Calculations on Hf₂Co₂Ir₂ZnAl (No. 115) with r2SCAN meta-GGA yield a field gradient Vzz (Ir) of 1.41 ×10²¹ V/m² and a field gradient's asymmetry (Ir) of 0.84.
Calculations on HfTi₂Ir₃ (No. 123) with r2SCAN meta-GGA yield a field gradient Vzz (Hf) of -11.9 ×10²¹ V/m², a quadrupole coupling size (Hf) of 974 MHz and a highest NQR line (Hf) of 209 MHz.
With r2SCAN meta-GGA, we obtain for BaPt₂Si₂ (No. 70) a field gradient Vzz (Pt) of 6.86 ×10²¹ V/m² and a field gradient's asymmetry (Pt) of 0.84.
With r2SCAN meta-GGA, we obtain for RhPt₂Cu (No. 65) a field gradient Vzz (Pt) of 5.33 ×10²¹ V/m² and a field gradient's asymmetry (Pt) of 0.64.